Calculated properties

Calculations on the gas-phase reaction ZnMe(acac) → Zn(acac) + Me (acac: acetylacetonato) with a collision-limit estimate on r2SCAN-D4//PBE0-D3(BJ) (remark: not checked against measurements) yield a log10 of an upper bound on the high-pressure rate constant in s⁻¹ at 200 °C of -14.3, a log10 of an upper bound on the high-pressure rate constant in s⁻¹ at 300 °C of -8.7 and a log10 of an upper bound on the high-pressure rate constant in s⁻¹ at 400 °C of -4.7.
With a collision-limit estimate on r2SCAN-D4//PBE0-D3(BJ), we obtain for the gas-phase reaction InMe2(NMe2) → InMe2 + NMe2 (remark: not checked against measurements) a log10 of an upper bound on the high-pressure rate constant in s⁻¹ at 200 °C of -6.5, a log10 of an upper bound on the high-pressure rate constant in s⁻¹ at 300 °C of -1.9 and a log10 of an upper bound on the high-pressure rate constant in s⁻¹ at 400 °C of 1.3.
With a collision-limit estimate on PBE0-D3(BJ), we obtain for the gas-phase reaction IrCl(PF3)2 → IrCl(PF3) + PF3 (remark: not checked against measurements; spin-orbit coupling is treated only roughly) a log10 of an upper bound on the high-pressure rate constant in s⁻¹ at 200 °C of -9.0, a log10 of an upper bound on the high-pressure rate constant in s⁻¹ at 300 °C of -3.9 and a log10 of an upper bound on the high-pressure rate constant in s⁻¹ at 400 °C of -0.4.
Calculations on the gas-phase reaction Zn(iBu)Cl → ZnCl + iBu with a collision-limit estimate on r2SCAN-D4//PBE0-D3(BJ) (remark: not checked against measurements) yield a log10 of an upper bound on the high-pressure rate constant in s⁻¹ at 200 °C of -11.7, a log10 of an upper bound on the high-pressure rate constant in s⁻¹ at 300 °C of -6.3 and a log10 of an upper bound on the high-pressure rate constant in s⁻¹ at 400 °C of -2.5.
Calculations on the gas-phase reaction Fe(dmap)2 → Fe(dmap) + dmap (dmap: 1-dimethylamino-2-propoxo) with a collision-limit estimate on PBE0-D3(BJ) (remark: not checked against measurements; the functionals disagree widely; a ground state's spin is unsure) yield a log10 of an upper bound on the high-pressure rate constant in s⁻¹ at 200 °C of -26.7, a log10 of an upper bound on the high-pressure rate constant in s⁻¹ at 300 °C of -18.3 and a log10 of an upper bound on the high-pressure rate constant in s⁻¹ at 400 °C of -12.4.
With a collision-limit estimate on ωB97M-V//PBE0-D3(BJ), we obtain for the gas-phase reaction Ti(C5Me5)H3 → Ti(C5Me5)H2 + H (remark: not checked against measurements; a structure keeps a stray imaginary mode) a log10 of an upper bound on the high-pressure rate constant in s⁻¹ at 200 °C of -7.4, a log10 of an upper bound on the high-pressure rate constant in s⁻¹ at 300 °C of -2.9 and a log10 of an upper bound on the high-pressure rate constant in s⁻¹ at 400 °C of 0.3.
Calculations on the gas-phase reaction MnCp(vtms)(CO)2 → MnCp(CO)2 + SiMe3(vinyl) (vtms: vinyltrimethylsilane) with a collision-limit estimate on CCSD(T)//PBE0-D3(BJ) (remark: not checked against measurements; a ground state's spin is unsure) yield a log10 of an upper bound on the high-pressure rate constant in s⁻¹ at 200 °C of 2.9, a log10 of an upper bound on the high-pressure rate constant in s⁻¹ at 300 °C of 6.1 and a log10 of an upper bound on the high-pressure rate constant in s⁻¹ at 400 °C of 8.3.
With a collision-limit estimate on CCSD(T)//PBE0-D3(BJ), we obtain for the gas-phase reaction SnMe3(OEt) → SnMe2(OEt) + Me (remark: not checked against measurements) a log10 of an upper bound on the high-pressure rate constant in s⁻¹ at 200 °C of -13.6, a log10 of an upper bound on the high-pressure rate constant in s⁻¹ at 300 °C of -8.0 and a log10 of an upper bound on the high-pressure rate constant in s⁻¹ at 400 °C of -4.1.
Calculations on the gas-phase reaction Rh(CO)3(NO) → Rh(CO)3 + NO with a collision-limit estimate on ωB97M-V//PBE0-D3(BJ) (remark: not checked against measurements; unsure, as CCSD(T) disagrees) yield a log10 of an upper bound on the high-pressure rate constant in s⁻¹ at 200 °C of 6.9, a log10 of an upper bound on the high-pressure rate constant in s⁻¹ at 300 °C of 9.0 and a log10 of an upper bound on the high-pressure rate constant in s⁻¹ at 400 °C of 10.5.
Calculations on the gas-phase reaction SbCl3(NH3) → SbCl3 + NH3 with a collision-limit estimate on ωB97M-V//PBE0-D3(BJ) (remark: not checked against measurements) yield a log10 of an upper bound on the high-pressure rate constant in s⁻¹ at 200 °C of 12.0 and a log10 of an upper bound on the high-pressure rate constant in s⁻¹ at 300 °C of 12.8.
Calculations on the gas-phase reaction AgCl(PH3) → AgCl + PH3 with a collision-limit estimate on PBE0-D3(BJ) (remark: not checked against measurements) yield a log10 of an upper bound on the high-pressure rate constant in s⁻¹ at 200 °C of 2.4, a log10 of an upper bound on the high-pressure rate constant in s⁻¹ at 300 °C of 5.0 and a log10 of an upper bound on the high-pressure rate constant in s⁻¹ at 400 °C of 6.8.
Calculations on the gas-phase reaction BMe3(NH2Me) → BMe3 + MeNH2 with a collision-limit estimate on ωB97M(2)//PBE0-D3(BJ) (remark: not checked against measurements; at the collision or kT/h limit) yield a log10 of an upper bound on the high-pressure rate constant in s⁻¹ at 400 °C of 13.1.